r²SCAN+rVV10 gives a free-standing (001) film of 6 cation layers cut from tetragonal (P42/nmc) Hf0.5Zr0.5O2 (indexed on a 3.6 × 3.6 × 5.2 Å cell, Hf and Zr in alternate planes, with 2 × (O replaced by NH) on each face per 26 Å² cell) (remark: the same calculation in HSE06 missed its lab check; it may have no barrier to the lower form; sensitive to the arrangement of H; only metastable; the k-mesh can miss a band edge) an ionization energy from the bulk VBM averaged over both surfaces of 6.40 eV.
r²SCAN+rVV10 gives a freestanding ZrO2 membrane with (001) faces and 6 cation layers, derived from the tetragonal P42/nmc polymorph (indexing cell: 3.6 × 3.6 × 5.2 Å, adsorbate: O (as peroxide), coverage per face: 1 O per 26 Å² cell) (remark: the same calculation in HSE06 missed its lab check; the k-mesh can miss a band edge) an ionization energy from the bulk VBM averaged over both surfaces of 8.19 eV.